Computed values

| crystal | symmetry | theory | shear modulus μ [GPa] | Young modulus [GPa] |
|---|---|---|---|---|
| KHg4InGa4Se6S6 | P1 | r²SCAN | 15 | 40 |
| cubic MgZnO2 | Fd-3m, cubic | r²SCAN | 92 | 236 |
| trigonal Na2HfP2 | P-3m1, trigonal | r²SCAN | 33 | 79 |
| rhombohedral CdIn31P31Te | R3m, rhombohedral | r2SCAN+rVV10 | 33 | 85 |
| monoclinic MgNi8Zn10Ga2Ge3 | Cm, monoclinic | r2SCAN+rVV10 | 52 | 139 |
| rhombohedral MgGeS2 | R-3m, rhombohedral | r2SCAN+rVV10 | 48 | 120 |
| monoclinic Mg3Ni2 | P2_1/m, monoclinic | r²SCAN | 25 | 68 |
| rhombohedral RbHf5N6 | R-3m, rhombohedral | r²SCAN | 119 | 295 |
| Li8ThTe6 | R-3 | r2SCAN+rVV10 | 17 | 43 |
| orthorhombic VOsB4 | Pmma, orthorhombic | r²SCAN | 252 | 593 |
| trigonal Li5Ga2C12 | P-3m1, trigonal | r2SCAN+rVV10 | 83 | 200 |
| triclinic Ba8Sr7Pb(O2)16 | P1, triclinic | r²SCAN | 32 | 84 |
| monoclinic Bi7RuO8(NO3)8 | P2, monoclinic | r2SCAN+rVV10 | 32 | 82 |
| full-Heusler Fe2TaAl | Fm-3m | r²SCAN | 164 | 400 |
| Sc6Ti10C15 | Im-3m | r²SCAN | 141 | 343 |
| trigonal CsBa2LaPt2Zn2C12 | P-3m1, trigonal | r²SCAN | 44 | 115 |
| stannite Cu2CdGeSe4 | I-42m, tetragonal | r²SCAN | 25 | 66 |
| Si2O3Te | P21 | r2SCAN+rVV10 | 30 | 64 |
| tetragonal BaSnO | P4/nmm, tetragonal | r2SCAN+rVV10 | 17 | 46 |
| hexagonal ScTiN2 | P6_3/mmc, hexagonal | r²SCAN | 159 | 392 |
| triclinic Mo2O5F2 | P1, triclinic | r2SCAN+U+rVV10 | 26 | 57 |
| Lu5CdSc5SiO18 | Pc | r²SCAN | 74 | 194 |
| CdRh2S4 | Fd-3m | r2SCAN+rVV10 | 37 | 101 |
| orthorhombic CsTbHgSe3 | Cmcm, orthorhombic | r2SCAN+rVV10 | 18 | 45 |